- reaction AlH2(N(CH3)2)* → AlH2* + N(CH3)2* on Al/Cu-terminated θ-CuAl2(101): harmonic transition-state theory on r²SCAN+rVV10//rev-vdW-DF2 (remark: the same calculation in rev-vdW-DF2 missed its lab check on barriers) base-10 logarithm of the forward reaction rate constant in s⁻¹ at 200 °C 5.5, base-10 logarithm of the forward reaction rate constant in s⁻¹ at 300 °C 6.9, base-10 logarithm of the forward reaction rate constant in s⁻¹ at 400 °C 7.9, log10 of the reverse rate coefficient in s⁻¹ per surface site at 300 °C, for unit coverages of the reacting species 9.5, log10 of the reactive uptake coefficient per gas-surface collision at T = 300 °C 0.0
- interstitial H in a non-crystalline In-Si-Zn mixed oxide (In:Si:Zn = 3:1:2 by moles of metal), 145-atom sample no. 1, Fermi level at the conduction band minimum, against ½H2: HSE06 (remark: a learned potential made the glass; not checked against measurements) E_f at the most stable site (q = +1) -1.06 eV, formation energy E_f at the most favorable site for charge -1, with the -1 state restricted to the hydride 0.92 eV
- Mo_Si near the amorphous SiO₂/MoS₂ monolayer heterointerface, 3.1 Å into the amorphous SiO2 from interface 2, at a site bonded to 4 O: r²SCAN+rVV10 (remark: one site in one model; one charge is only metastable; includes a wider rearrangement of the stack; the defect moves or rebonds away from this site; not converged with the cell's size; the same calculation in HSE06 missed its lab check) energy separation from the monolayer MoS₂ VBM up to the (0/-1) transition level 2.41 eV
- reaction Sc(Me-amd)Cp2* → Sc(CH3NC(CH3)NCH2)Cp2* + H* on Al/Sc-terminated Al3Sc(111) precovered with 2.5 CH3CH(CH2)CH3 per nm², 2.03 nm² cell, Me-amd: N,N'-dimethylacetamidinate: harmonic transition-state theory on optB88-vdW//rev-vdW-DF2 (remark: the same calculation in rev-vdW-DF2 missed its lab check on clean surfaces' barriers; may be too fast, as any rise to the separated fragments isn't counted) base-10 logarithm of the forward reaction rate constant in s⁻¹ at 200 °C 0.2, base-10 logarithm of the forward reaction rate constant in s⁻¹ at 300 °C 2.4, base-10 logarithm of the forward reaction rate constant in s⁻¹ at 400 °C 3.9
- a single Pd adatom on Cu(100): r²SCAN+rVV10 distance to the closest Cu atom at the transition state for the easiest surface hop 2.36 angstrom, height above the topmost atom of the clean surface at the saddle point of the lowest-barrier hop 1.83 angstrom, Bader charge at the transition state for the most favourable hop -0.22 e, unsigned Hirshfeld spin moment of the adatom in the transition state for the easiest hop 0.00 μB
- adsorbed N₂ on Ru(0001) with preadsorbed CH₂CHCHCH₂ at 2.0 per nm², 1.02 nm² cell: rev-vdW-DF2 closest N(ads)–Ru(surf) contact 1.94 angstrom, N-N bond length of the adsorbed species 1.13 angstrom
- Sr+Zr co-substituted GaN in the zinc blende structure (cation site fractions: Sr 12.5%, Zr 12.5%), stress-free, one quasi-random Ga36Sr6Zr6N48 cell: LDA (remark: not checked against measurements; sensitive to the k-mesh or electronic state) energy referenced to the wurtzite polymorph 37.9 meV per formula unit
- anatase TiO2 [I41/amd], Y on Ti's site, charge 0, spin 1/2, about C2v symmetry, nucleus: Y with 6 O at 2.12 to 2.33 Å, part of the defect, 2.33 Å from the atom with the most spin: DD-PBE0 on HSE06 geometries (remark: a lower, rearranged state exists) site spin magnetisation (Voronoi-cell integration) -0.001 electrons
- excess oxygen atom in a-TiB₂, in one cell, at the most stable site, with nearby atoms B 1.47, Ti 1.96, Ti 1.97, Ti 2.04 Å away, without zero-point energy: PBEsol on rescaled r²SCAN geometries (remark: not checked against measurements; a learned potential made the glass) solution energy per atom at the most stable site relative to triplet O₂ gas -3.44 eV
- hydroxylated MgO(111), with 13.1 bridging OH per nm², band of the C-H stretch of CH3 bonded to N (the 3rd highest in wavenumber of 3 such; 6 modes per cell) at the reacting site after the step O-H* + Hf(NMe2)4 → O-Hf(NMe2)3* + HNMe2, 0.9 nm² cell: PBEsol (remark: the product may have lower forms) average length of the stretching bonds 1.118 angstrom
- amorphous gallium zinc oxide with an atomic Ga:Zn ratio of 1:2, O atom (neighbours Ga at 1.81 Å (which has 3 O), Ga at 1.85 Å (4 O), Zn at 1.92 Å (3 O); 2.54 Å from the defect) at an O vacancy (charge 0; the missing O was bonded to 3 Ga and 1 Zn; nearest metals Ga at 1.6 Å, Ga at 1.7 Å, Ga at 2.1 Å, Zn at 2.4 Å and Ga at 3.1 Å), 1 eV broadening, energy scale calibrated to ZnO's measured peak: r²SCAN with half a core hole (remark: such values missed their lab check; a learned potential made the glass) O K-edge absorption threshold (taken at a cross-section of 0.25 Mb) 532.19 eV, center of gravity of the O K-edge absorption from 528 to 548 eV 539.41 eV, oxygen K-edge absorption peak energy (1st of 3 peaks) 537.1 eV, energy of the 2nd of 3 maxima in the oxygen K-edge X-ray absorption spectrum 542.4 eV, photon energy at the 3rd of 3 O K-edge absorption maxima 545.8 eV
- a-InGaZnO₄ model prepared by cooling at 3 K/ps, H atom (neighbours Ga at 1.52 Å (which has 3 O), Zn at 2.18 Å (4 O); nearest O at 2.04 and 2.60 Å) at an O vacancy with one H 3.7 Å away (charge -1; as H on metal; the missing O was bonded to 1 In, 1 Ga and 2 Zn; the metals nearest to the vacant site are Ga at 1.2 Å, Ga at 1.7 Å, Ga at 2.8 Å, Zn at 3.0 Å and In at 3.3 Å): HSE06 on r²SCAN geometries (remark: such values missed their lab check, which had only other elements; a learned potential made the glass; it may ionize in a larger cell; metals trap two of the electrons, and in HSE06 such forms are almost never as stable as charge +1) C_Q (e²qQ/h) of ²H 0.078 MHz, η (EFG) 0.13
- amorphous ZrSiO4, reaction Zr-O + NH3 → Zr-NH2 + H-O of one molecule with one Zr-O bond, at one 1.99 Å bond picked as typical, with the attacked Zr bonded to 6 O, and the leaving O to 3 Zr at angles of 107° and 119° to the bond: r²SCAN+rVV10 (remark: a learned potential made the glass; the attacked bond doesn't fully break) calculated zone-centre energy gap of the cell at the reaction's saddle point 4.07 eV, calculated zone-centre energy gap of the cell at the product geometry 4.16 eV
- second intermediate in the aqueous cleavage of the Si-O bond of Si(OH)3-OC2H5 (a cluster model of deposited SiO2) by HF, 3 further explicit waters, etchant at 1 mol/L, associative path; at this point: adduct: B3LYP-D4/C-PCM Si–O(leaving group) distance 1.870 angstrom, Si-F bond length (entering group) 1.707 angstrom, ∠(new ligand–central atom–leaving group) 179 °
- amorphous 1:2:1 indium-gallium-zinc oxide, O atom (bonded to 1 In, 1 Ga and 2 Zn at 1.88 to 2.18 Å), defect-free, quenched sample 7: LAK on r²SCAN geometries (remark: such values missed their lab check; a learned potential made the glass) C_Q (e²qQ/h) of ¹⁷O 2.59 MHz
- W2N [I41/amd], free-standing 0.39 nm thick (001) film, 6 atomic layers, both faces W-terminated and cut 0.14 Å above the next N layer: r²SCAN (remark: not checked against measurements) per-atom excess energy E_exc vs. bulk (0 K) 0.736 eV per atom, excess energy normalized by the nominal surface area at 0 K 1.92 J m-2